When a Zn atom (bonded to 4 O at 1.92 to 2.09 Å) in amorphous oxide with a metal composition of In:Ga:Zn = 5:1:6 (quenched sample no. 7, free of defects) is calculated with LAK on r²SCAN geometries (remark: such values missed their lab check; a learned potential made the glass; the sign means little, as η is near 1), the C_Q(⁶⁷Zn) is -22.2 MHz. We ran RPBE on Ni substituting for Cu at the Σ5 (210)[001] symmetric tilt grain boundary in fcc Cu (one Ni atom per 0.14 nm² of boundary, pulled along its normal at 0 K with the lateral lattice held, 30-site bicrystal 3.6 Å across at its narrowest with boundaries 12 Å apart, strain counted from the clean bicrystal's length, tension positive) (remark: the boundary hardly binds this guest, so it's unlikely to reach this coverage; not fully relaxed) and found that its normal stress at 17.25% strain is 9.5 GPa and its normal stress at 18% strain is 9.4 GPa. When an O atom (bonded to 1 Ga and 2 Zn; to 1 Ga and 3 Zn without the defect; 2.80 Å from the defect) at interstitial H (charge +1; as a hydroxyl; nearest metals Zn at 2.4 Å, Zn at 2.5 Å, Ga at 2.6 Å, Zn at 2.7 Å and Ga at 3.4 Å) in amorphous gallium zinc oxide with an atomic Ga:Zn ratio of 1:2 is calculated with r²SCAN (remark: not checked against measurements; a learned potential made the glass; includes a lasting rearrangement of the glass; without the cell's charged background, about 0.2 eV higher per unit of positive charge; with the core hole its sign may differ), the initial-state O 1s core-level binding energy shift relative to the O average in the defect-free film is -0.44 eV and the change in the atom's initial-state O 1s binding energy on introducing the defect is -0.75 eV. We ran GGA-PBEsol on Co migration along the hcp Ru (11-23)[1-100] symmetric tilt GB (remark: the same calculation in r2SCAN missed its lab check) and found that its segregation energy, E_seg, with respect to the most stable bulk site in Ru (negative for attraction) is -0.25 eV. When the Si-N cleavage reaction in silicon nitride wet etching by aqueous H2F3⁻ (model cluster Si(NH2)2(OH)-NH2) (3 extra explicit H2O, [etchant] = 1 M, associative alternative to the lowest pathway found) is calculated with PBE0-D3(BJ)/SMD//B3LYP-D4 (remark: this method missed its lab check; ωB97M-V's Si-N barriers are far below those from measured etch rates), the maximum Gibbs energy rise from the reactants or any minimum to a later transition state at 25 °C is 31.9 kJ/mol. We ran HSE on interstitial H in amorphous In-Ga-Zn-O with an In:Ga:Zn atomic ratio of 1:4:1 (174-atom model no. 6, EF = E_CBM, chemical potential from ½H2) (remark: a learned potential made the glass; the activation energy is too high, to judge by measurements) and found that its formation plus migration energy for long-range diffusion, from the lowest-energy site, charge state +1 is 0.68 eV. When Al on B's site next to N on B's site in h-BN (P63/mmc) (at the measured lattice, charge -1, spin 1/2, about C1 symmetry, nucleus: B with 3 N at 1.48 to 1.50 Å, with the most spin) is calculated with HSE (remark: this charge is never the stable one; a lower, rearranged state exists; in a test radical the isotropic part was over 25% off the all-electron value), the A(¹¹B) principal value (smallest in magnitude) is 23.4 MHz, the boron-11 HFC principal value (second largest in magnitude) is 23.6 MHz, the largest-magnitude principal value of the ¹¹B hyperfine tensor is 83.4 MHz and the core contribution to A_iso(¹¹B) is -23.9 MHz. When a surface O atom (bonded to Si, and to V of the adsorbate; 0.3 Å below the adsorbate-free surface's top heavy atom) beside the adsorbed product of the step O-VO(OiPr)2* + H2O → O-V(OH)2(OiPr)2* (earlier: VO(OiPr)3 binds at O-H and loses OiPr as iPrOH) on OH-terminated α-cristobalite SiO2(101) bearing 4.9 single Si–OH groups per square nanometer (0.61 nm⁻² coverage) is calculated with r²SCAN on r²SCAN+rVV10 geometries (remark: the product may have lower forms), the net Bader charge of the oxygen atom in the ground state is -1.35 e and the atoms-in-molecules (AIM) charge on O with the core vacancy present and its charge counted is -0.83 e.